Computed values

PET-OMAD-S (machine-learned potential) predicts that Be2Hg2MgSe5 (No. 119) has a lowest ω_opt(Γ) (< 0 if imaginary) of 16.59 cm^-1. DFT (PBEsol) predicts that Mg3CdO4 (No. 25) has an index of refraction n for 193 nm light of 2.019, an extinction coefficient at 193 nm of 0.618 and an isotropically averaged refractive index n(λ → ∞) of 1.917. optB88-vdW predicts that Ge5Te6 (No. 166) ((0001) in-plane biaxial strain of +2%, no out-of-plane cell relaxation) has a density of states within about 0.4 eV of the Fermi energy of 0.532 states/eV per atom. HSE06 hybrid DFT predicts that Rb2SrCdSb2 (P-4m2) has a formation energy from the elements of -0.69 eV/atom.